| compound | symmetry | method | result |
|---|---|---|---|
| CaScSi<sub>2</sub> | Amm2 | r²SCAN | second-order elastic constant C<sub>11</sub> 174 GPa; second-order elastic constant C<sub>12</sub> 49.0 GPa; second-order elastic constant C<sub>13</sub> 26.2 GPa; second-order elastic constant C<sub>22</sub> 140 GPa; second-order elastic constant C<sub>23</sub> 44.8 GPa; second-order elastic constant C<sub>33</sub> 128 GPa |
| Ba2Ru3O8 | C2/m | r²SCAN | second-order elastic constant C<sub>46</sub> 3.4 GPa |
| Ru<sub>6</sub>Y<sub>5</sub>Zr | Immm | r²SCAN | second-order elastic constant C<sub>11</sub> 200 GPa; second-order elastic constant C<sub>12</sub> 73.1 GPa; second-order elastic constant C<sub>13</sub> 114 GPa; second-order elastic constant C<sub>22</sub> 238 GPa; second-order elastic constant C<sub>23</sub> 74.0 GPa; second-order elastic constant C<sub>33</sub> 200 GPa |
| C<sub>4</sub>K<sub>2</sub>N<sub>4</sub>Pd | P2<sub>1</sub>/c | r²SCAN | second-order elastic constant C<sub>11</sub> 17.6 GPa; second-order elastic constant C<sub>12</sub> 15.8 GPa; second-order elastic constant C<sub>13</sub> 10.3 GPa; second-order elastic constant C<sub>22</sub> 38.5 GPa; second-order elastic constant C<sub>23</sub> 14.9 GPa; second-order elastic constant C<sub>33</sub> 17.2 GPa |